BiInBr₆, neutral Bi-on-In antisite in a sheet, under +2.4% of biaxial strain in its plane, 32-atom cell by PBEsol -> electron affinity (EA) 4.19 eV
rhombohedral GeSi₃C₃Sn(11-20) (space group No. 160), 6.7 Å film by PBEsol -> electron affinity (EA) 4.35 eV
triclinic MgZn₃Si₄N₈ (space group No. 1) by PBE -> ΔEf -0.88 eV/atom
monoclinic Bi₂Sb₂Se₃TeS₂ (space group No. 8) by PET-MAD-S 1.6+D3(BJ) (machine-learned potential) -> ΔEf -0.32 eV/atom
tetragonal SrLaGaO₄ (space group No. 107), neutral vacancy on the O sublattice (next to 2 Ga), 35-atom cell, from the pure elements by PBEsol -> defect formation enthalpy ΔHf 4.94 eV
monoclinic Ga₃Se₂S (space group No. 8), isolated sheet, 2 layers by HSE06@PBE -> computed lowest direct band-gap energy E_dir 2.409 eV
BN, Si substituting for N in a sheet, 1 in 16 by PBE+D3 -> total spin moment per cell 1 μ_B, highest spin moment of any atom 0.150 μ_B
rhombohedral Sb₂Te₃ (space group No. 166), isolated sheet, 2 layers by PBE+D3(BJ) -> energy of cleavage 0.48 J/m²
cubic Ba₂RuTaO₆ (space group No. 225), Mo replacing Ta, 1 in 4 by PBEsol -> ΔE_sub 2.84 eV
YScInN3 (space group Cmmm), neutral Y vacancy (site 2 of 2), 24-atom cell by PBEsol (remark: doubtful) -> total spin moment per cell 0.927 μ_B, highest spin moment of any atom 0.080 μ_B
Zn4SSeTe2 (space group P3m1), Cd substituting for Zn (next to 1 S and 3 Te), 1 in 16 by PBE0 -> computed largest eigenvalue gap in the neighborhood of the Fermi level 1.888 eV, computed highest occupied to lowest unoccupied eigenvalue gap 1.888 eV
In3Ga3Se2Te4 (space group Cm), sheet, 1 layer by LDA (remark: doubtful: it includes the strain energy of another functional's geometry) -> ΔEf -0.32 eV/atom
bcc K by PBE+D3(BJ) -> mean density of states in a window of roughly ±0.4 eV centred on EF 0.784 states/eV per atom
Si₃C₅, isolated sheet by PBEsol (remark: doubtful) -> mean in-plane stiffness (2D Young's modulus) 184.4 N/m
Sn₃S₄Se₂, isolated sheet by PBEsol (remark: doubtful) -> electron affinity (EA) 5.12 eV
rhombohedral Cs₄CdAsP (space group No. 160), Bi replacing Cd, 1 in 4 by r2SCAN -> total spin moment per cell 1 μ_B, highest spin moment of any atom 0.239 μ_B